{"compound": "hydrogen-terminated silicon (111) with one hydrogen atom on every surface atom", "system": "band of the rock of CH3 bonded to C (mixed with the C-C stretch of CH3 bonded to C; rock of CH3 bonded to N; the lower in wavenumber of 2 such; 3 modes per cell) at the reacting site after the step Si-H* + Hf(NEtMe)4 → Si-Hf(NEtMe)3* + HNEtMe, simulation cell of 1.2 nm²", "method": "r2SCAN+rVV10", "remark": "not checked against measurements; this method's intensities are noisy on Si and Ge, and weak ones by twofold or more; the product may have lower forms", "per-cell infrared absorption intensity for light polarized normal to the surface [km/mol]": 4.1}